Simulation summary

| crystal | space group | case | theory | result |
|---|---|---|---|---|
| orthorhombic PbSnO2 | Pmmn | scheme: MBD-FI, parts: layers | HSE06+TS (on r2SCAN+rVV10's structures) | E_exf (HSE06+TS) 23.7 meV/Å² |
| Pd15SnB8 | Cm | - | r2SCAN | mass per unit volume 9.56 g/cc; ΔE vs. competing phases 103 meV atom⁻¹; cohesive energy 4.95 eV per atom; N(EF) 0.24 per eV per atom |